Simulation summary

* a-In-Zn-O (cation ratio In:Zn = 2:1), O atom (bonded to 4 In; 3.91 Å from the defect) at an O vacancy (charge 0; the missing O was bonded to 1 In and 2 Zn; nearest metals Zn at 1.7 Å, In at 1.8 Å, Zn at 2.4 Å, In at 3.5 Å and In at 3.5 Å): r2SCAN (remark: not checked against measurements; a learned potential made the glass; includes a lasting rearrangement of the glass; with the core hole its sign may differ) initial-state O 1s binding-energy shift (relative to its element's mean in the defect-free film) 0.45 eV, initial-state O 1s binding-energy shift (relative to the same atom without the defect) -0.12 eV
* a-In-Zn-O (cation ratio In:Zn = 1:1), O atom (bonded to 2 In and 2 Zn; 3.75 Å from the defect) at an O vacancy with one H 2.2 Å away (charge -1; as H on metal; the missing O was bonded to 2 In and 1 Zn; the metals nearest to the vacant site are Zn at 1.7 Å, In at 1.7 Å, In at 1.9 Å, Zn at 3.1 Å and Zn at 3.5 Å): r2SCAN (remark: not checked against measurements; a learned potential made the glass; it may ionize in a larger cell; metals trap two of the electrons, and in HSE06 such forms are almost never as stable as charge +1; without the cell's charged background, about 0.2 eV higher per unit of positive charge; with the core hole its sign may differ) initial-state O 1s binding-energy shift (relative to its element's mean in the defect-free film) -0.07 eV, initial-state O 1s binding-energy shift (relative to the same atom without the defect) -0.22 eV
* a-In-Zn-O (cation ratio In:Zn = 1:5), O atom (of a hydroxyl; neighbours Zn at 1.98 Å (which has 4 O), Zn at 2.01 Å (4 O), Zn at 2.07 Å (4 O); H at 0.982 Å; 0.98 Å from the defect) at two interstitial H from a split H2 (charge 0; as one H on metal and a hydroxyl; the metals nearest to either H are Zn at 1.7 Å, Zn at 1.7 Å, Zn at 2.3 Å, Zn at 2.4 Å and Zn at 2.6 Å): r2SCAN (remark: not checked against measurements; a learned potential made the glass; with the core hole its sign may differ) initial-state O 1s binding-energy shift (relative to its element's mean in the defect-free film) 1.18 eV, initial-state O 1s binding-energy shift (relative to the same atom without the defect) 1.86 eV
* amorphous mixed oxide of indium, gallium and zinc in the atomic proportions 2:1:2, O atom (bonded to 1 In, 1 Ga and 2 Zn; 2.74 Å from the defect) at an O vacancy (charge 0; the missing O was bonded to 2 In, 1 Ga and 1 Zn; nearest metals Zn at 1.5 Å, Ga at 1.6 Å, In at 2.7 Å, In at 2.7 Å and Zn at 3.2 Å): r2SCAN (remark: not checked against measurements; a learned potential made the glass; with the core hole its sign may differ) initial-state O 1s binding-energy shift (relative to its element's mean in the defect-free film) -0.11 eV, initial-state O 1s binding-energy shift (relative to the same atom without the defect) -0.18 eV
* a-In<sub>2</sub>O<sub>3</sub>, O atom (bonded to 3 In; 3.40 Å from the defect) at an O vacancy with one H 3.3 Å away (charge -1; as H on metal; the missing O was bonded to 3 In; the metals nearest to the vacant site are In at 1.4 Å, In at 1.9 Å, In at 2.3 Å, In at 3.1 Å and In at 3.8 Å): r2SCAN (remark: not checked against measurements; a learned potential made the glass; metals trap two of the electrons, and in HSE06 such forms are almost never as stable as charge +1; without the cell's charged background, about 0.2 eV higher per unit of positive charge; with the core hole its sign may differ) initial-state O 1s binding-energy shift (relative to its element's mean in the defect-free film) -0.19 eV, initial-state O 1s binding-energy shift (relative to the same atom without the defect) -0.09 eV
* amorphous mixed oxide of indium, gallium and zinc in the atomic proportions 3:2:1, O atom (bonded to 2 In and 2 Zn; 3.80 Å from the defect) at an O vacancy (charge 0; the missing O was bonded to 1 In, 1 Ga and 1 Zn; nearest metals In at 1.8 Å, Ga at 2.5 Å, Zn at 2.6 Å, Zn at 2.7 Å and In at 3.3 Å): r2SCAN (remark: not checked against measurements; a learned potential made the glass; it may ionize in a larger cell; with the core hole its sign may differ) initial-state O 1s binding-energy shift (relative to its element's mean in the defect-free film) 0.06 eV, initial-state O 1s binding-energy shift (relative to the same atom without the defect) -0.02 eV
* a-In-Ga-O (cation ratio In:Ga = 1:2), O atom (bonded to 1 In and 2 Ga; 3.32 Å from the defect) at an O vacancy with one H 2.3 Å away (charge -1; as H on metal; the missing O was bonded to 1 In and 3 Ga; the metals nearest to the vacant site are Ga at 1.6 Å, Ga at 1.7 Å, Ga at 2.3 Å, In at 2.7 Å and Ga at 3.3 Å): r2SCAN (remark: not checked against measurements; a learned potential made the glass; metals trap two of the electrons, and in HSE06 such forms are almost never as stable as charge +1; without the cell's charged background, about 0.2 eV higher per unit of positive charge; with the core hole its sign may differ) initial-state O 1s binding-energy shift (relative to its element's mean in the defect-free film) 0.19 eV, initial-state O 1s binding-energy shift (relative to the same atom without the defect) 0.10 eV
* a-In-Ga-O (cation ratio In:Ga = 2:1), O atom (bonded to 2 In and 1 Ga; 1.84 Å from the defect) at interstitial H (charge -1; as a hydroxyl; nearest metals In at 2.6 Å, In at 2.8 Å, In at 2.8 Å, In at 2.8 Å and Ga at 2.8 Å): r2SCAN (remark: not checked against measurements; a learned potential made the glass; metals trap two of the electrons, and in HSE06 such forms are almost never as stable as charge +1; includes a lasting rearrangement of the glass; without the cell's charged background, about 0.2 eV higher per unit of positive charge; with the core hole its sign may differ) initial-state O 1s binding-energy shift (relative to its element's mean in the defect-free film) 0.30 eV, initial-state O 1s binding-energy shift (relative to the same atom without the defect) 0.32 eV
* amorphous mixed oxide of indium, gallium and zinc in the atomic proportions 1:3:2, O atom (bonded to 1 Ga and 2 Zn; 3.28 Å from the defect) at interstitial H (charge +1; as a hydroxyl; nearest metals Ga at 2.3 Å, Zn at 2.4 Å, Zn at 2.4 Å, Ga at 2.7 Å and Zn at 2.7 Å): r2SCAN (remark: not checked against measurements; a learned potential made the glass; without the cell's charged background, about 0.2 eV higher per unit of positive charge; with the core hole its sign may differ) initial-state O 1s binding-energy shift (relative to its element's mean in the defect-free film) -0.32 eV, initial-state O 1s binding-energy shift (relative to the same atom without the defect) 0.15 eV
* a-In-Zn-O (cation ratio In:Zn = 1:2), O atom (bonded to 2 In and 2 Zn; 2.94 Å from the defect) at an O vacancy (charge 0; the missing O was bonded to 2 In and 2 Zn; nearest metals Zn at 1.5 Å, Zn at 1.6 Å, In at 2.3 Å, In at 2.6 Å and Zn at 2.9 Å): r2SCAN (remark: not checked against measurements; a learned potential made the glass; with the core hole its sign may differ) initial-state O 1s binding-energy shift (relative to its element's mean in the defect-free film) 0.23 eV, initial-state O 1s binding-energy shift (relative to the same atom without the defect) -0.12 eV
* a-Ga-Zn-O (cation ratio Ga:Zn = 1:2), O atom (bonded to 4 Zn; 2.91 Å from the defect) at an O vacancy holding two H (charge 0; as two H on metals; the missing O was bonded to 4 Zn; nearest metals Zn at 1.6 Å, Zn at 1.8 Å, Zn at 2.3 Å, Zn at 2.6 Å and Zn at 3.4 Å): r2SCAN (remark: not checked against measurements; a learned potential made the glass; with the core hole its sign may differ) initial-state O 1s binding-energy shift (relative to its element's mean in the defect-free film) -0.49 eV, initial-state O 1s binding-energy shift (relative to the same atom without the defect) -0.08 eV
* a-Ga-Zn-O (cation ratio Ga:Zn = 2:1), O atom (bonded to 3 Ga; 3.50 Å from the defect) at interstitial H (charge -1; as a hydroxyl; nearest metals Ga at 2.4 Å, Ga at 2.5 Å, Ga at 2.6 Å, Ga at 2.8 Å and Zn at 3.0 Å): r2SCAN (remark: not checked against measurements; a learned potential made the glass; metals trap two of the electrons; includes a lasting rearrangement of the glass; without the cell's charged background, about 0.2 eV higher per unit of positive charge; with the core hole its sign may differ) initial-state O 1s binding-energy shift (relative to its element's mean in the defect-free film) 0.28 eV, initial-state O 1s binding-energy shift (relative to the same atom without the defect) -0.53 eV
* amorphous mixed oxide of indium, gallium and zinc in the atomic proportions 2:3:1, O atom (bonded to 1 In and 2 Ga; 2.90 Å from the defect) at an O vacancy (charge 0; the missing O was bonded to 2 Ga and 1 Zn; nearest metals Ga at 1.5 Å, Zn at 1.8 Å, In at 2.5 Å, Ga at 3.0 Å and Zn at 3.2 Å): r2SCAN (remark: not checked against measurements; a learned potential made the glass; with the core hole its sign may differ) initial-state O 1s binding-energy shift (relative to its element's mean in the defect-free film) 0.33 eV, initial-state O 1s binding-energy shift (relative to the same atom without the defect) -0.46 eV
* amorphous mixed oxide of indium, gallium and zinc in the atomic proportions 2:1:1, O atom (bonded to 4 In; 3.52 Å from the defect) at an O vacancy holding one H (charge +1; as H on metal; the missing O was bonded to 1 In and 2 Ga; nearest metals Ga at 1.7 Å, Ga at 2.2 Å, In at 2.3 Å, In at 3.0 Å and Zn at 3.4 Å): r2SCAN (remark: not checked against measurements; a learned potential made the glass; without the cell's charged background, about 0.2 eV higher per unit of positive charge; with the core hole its sign may differ) initial-state O 1s binding-energy shift (relative to its element's mean in the defect-free film) 0.18 eV, initial-state O 1s binding-energy shift (relative to the same atom without the defect) -0.08 eV
* a-In-Ga-O (cation ratio In:Ga = 1:5), O atom (bonded to 3 Ga; 2.84 Å from the defect) at an O vacancy holding two H (charge +2; as one H on metal and a hydroxyl; the missing O was bonded to 3 Ga; nearest metals Ga at 1.8 Å, Ga at 2.1 Å, Ga at 2.1 Å, Ga at 3.1 Å and Ga at 3.6 Å): r2SCAN (remark: not checked against measurements; a learned potential made the glass; without the cell's charged background, about 0.2 eV higher per unit of positive charge; with the core hole its sign may differ) initial-state O 1s binding-energy shift (relative to its element's mean in the defect-free film) 0.08 eV, initial-state O 1s binding-energy shift (relative to the same atom without the defect) 0.22 eV
* a-Ga-Zn-O (cation ratio Ga:Zn = 1:1), O atom (bonded to 2 Ga and 1 Zn; 3.53 Å from the defect) at interstitial H (charge +1; as a hydroxyl; nearest metals Ga at 2.4 Å, Zn at 2.6 Å, Zn at 2.6 Å, Ga at 2.6 Å and Zn at 2.7 Å): r2SCAN (remark: not checked against measurements; a learned potential made the glass; without the cell's charged background, about 0.2 eV higher per unit of positive charge; with the core hole its sign may differ) initial-state O 1s binding-energy shift (relative to its element's mean in the defect-free film) -0.12 eV, initial-state O 1s binding-energy shift (relative to the same atom without the defect) 0.06 eV
* amorphous mixed oxide of indium, gallium and zinc in the atomic proportions 1:1:2, O atom (bonded to 2 Ga and 1 Zn; 2.76 Å from the defect) at an O vacancy holding one H (charge +1; as H on metal; the missing O was bonded to 2 Ga and 1 Zn; nearest metals Ga at 1.7 Å, Zn at 2.1 Å, Ga at 2.4 Å, Zn at 3.5 Å and Zn at 3.6 Å): r2SCAN (remark: not checked against measurements; a learned potential made the glass; without the cell's charged background, about 0.2 eV higher per unit of positive charge; with the core hole its sign may differ) initial-state O 1s binding-energy shift (relative to its element's mean in the defect-free film) 0.43 eV, initial-state O 1s binding-energy shift (relative to the same atom without the defect) 0.02 eV
* amorphous In-Ga-Zn oxide (In:Ga:Zn = 3:1:1), O atom (bonded to 4 In; 2.70 Å from the defect) at interstitial H (charge +1; as a hydroxyl; nearest metals In at 2.4 Å, Zn at 2.6 Å, In at 2.6 Å, In at 2.9 Å and Ga at 3.0 Å): r2SCAN (remark: not checked against measurements; a learned potential made the glass; without the cell's charged background, about 0.2 eV higher per unit of positive charge; with the core hole its sign may differ) initial-state O 1s binding-energy shift (relative to its element's mean in the defect-free film) 0.23 eV, initial-state O 1s binding-energy shift (relative to the same atom without the defect) -0.01 eV
* a-Ga-Zn-O (cation ratio Ga:Zn = 5:1), O atom (bonded to 3 Ga; 2.00 Å from the defect) at an O vacancy (charge +2; the missing O was bonded to 3 Ga; nearest metals Ga at 2.2 Å, Ga at 2.4 Å, Ga at 2.5 Å, Ga at 2.5 Å and Ga at 2.8 Å): r2SCAN (remark: not checked against measurements; a learned potential made the glass; includes a lasting rearrangement of the glass; without the cell's charged background, about 0.2 eV higher per unit of positive charge; with the core hole its sign may differ) initial-state O 1s binding-energy shift (relative to its element's mean in the defect-free film) 0.24 eV, initial-state O 1s binding-energy shift (relative to the same atom without the defect) 0.57 eV
* a-InGaZnO<sub>4</sub>, O atom (bonded to 2 In, 1 Ga and 1 Zn; 2.77 Å from the defect) at an O vacancy with one H 2.2 Å away (charge -1; as H on metal; the missing O was bonded to 1 In, 1 Ga and 1 Zn; the metals nearest to the vacant site are In at 1.6 Å, Ga at 1.7 Å, Zn at 2.5 Å, Zn at 2.7 Å and Ga at 3.7 Å): r2SCAN (remark: not checked against measurements; a learned potential made the glass; metals trap two of the electrons, and in HSE06 such forms are almost never as stable as charge +1; without the cell's charged background, about 0.2 eV higher per unit of positive charge; with the core hole its sign may differ) initial-state O 1s binding-energy shift (relative to its element's mean in the defect-free film) 0.07 eV, initial-state O 1s binding-energy shift (relative to the same atom without the defect) -0.31 eV
* a-In-Zn-O (cation ratio In:Zn = 1:3), O atom (bonded to 2 In and 2 Zn; 3.28 Å from the defect) at an O vacancy holding two H (charge 0; as two H on metals; the missing O was bonded to 3 In and 1 Zn; nearest metals In at 1.7 Å, Zn at 2.3 Å, In at 2.4 Å, In at 2.7 Å and In at 3.6 Å): r2SCAN (remark: not checked against measurements; a learned potential made the glass; with the core hole its sign may differ) initial-state O 1s binding-energy shift (relative to its element's mean in the defect-free film) -0.21 eV, initial-state O 1s binding-energy shift (relative to the same atom without the defect) -0.05 eV
* amorphous Ga-Zn oxide (Ga:Zn = 1:5), O atom (bonded to 1 Ga and 3 Zn; 2.90 Å from the defect) at interstitial H (charge -1; as H on metal; nearest metals Zn at 1.7 Å, Zn at 1.8 Å, Zn at 2.8 Å, Zn at 3.3 Å and Zn at 3.4 Å): r2SCAN (remark: not checked against measurements; a learned potential made the glass; usually not the lowest form at this charge; without the cell's charged background, about 0.2 eV higher per unit of positive charge; with the core hole its sign may differ) initial-state O 1s binding-energy shift (relative to its element's mean in the defect-free film) 0.14 eV, initial-state O 1s binding-energy shift (relative to the same atom without the defect) -0.21 eV
* amorphous mixed oxide of indium, gallium and zinc in the atomic proportions 4:2:3, O atom (neighbours Ga at 1.81 Å (which has 3 O), Ga at 1.84 Å (4 O), Zn at 1.98 Å (4 O); 2.88 Å from the defect) at an O vacancy holding one H (charge -1; as H on metal; the missing O was bonded to 2 In and 1 Ga; nearest metals In at 1.8 Å, In at 1.8 Å, Ga at 2.1 Å, In at 3.1 Å and Ga at 3.2 Å): r2SCAN (remark: not checked against measurements; a learned potential made the glass; it may ionize in a larger cell; metals trap two of the electrons, and in HSE06 such forms are almost never as stable as charge +1; without the cell's charged background, about 0.2 eV higher per unit of positive charge; with the core hole its sign may differ) initial-state O 1s binding-energy shift (relative to its element's mean in the defect-free film) 0.07 eV, initial-state O 1s binding-energy shift (relative to the same atom without the defect) 0.19 eV
* amorphous mixed oxide of indium, gallium and zinc in the atomic proportions 5:1:6, O atom (bonded to 2 In and 2 Zn; 3.45 Å from the defect) at interstitial H (charge +1; as a hydroxyl; nearest metals Zn at 2.4 Å, Zn at 2.4 Å, In at 2.6 Å, Ga at 2.7 Å and In at 2.9 Å): r2SCAN (remark: not checked against measurements; a learned potential made the glass; without the cell's charged background, about 0.2 eV higher per unit of positive charge; with the core hole its sign may differ) initial-state O 1s binding-energy shift (relative to its element's mean in the defect-free film) -0.06 eV, initial-state O 1s binding-energy shift (relative to the same atom without the defect) 0.05 eV